{"formula": "TiSb2", "sg": "Pnnm", "case": "(130) surface", "xc": "r2SCAN+rVV10", "surface energy [J/m2]": 1.00}